Computed values

| crystal | space group | method | shear modulus [GPa] | Young's modulus [GPa] |
|---|---|---|---|---|
| MgIn3Te4 | Pm-3m | r2SCAN | 21 | 54 |